DFT results

Crystal, Symmetry, Functional, Surface energy per unit area [J/m^2]
(10-14) Y2N surface, R-3m, r²SCAN+rVV10, 1.18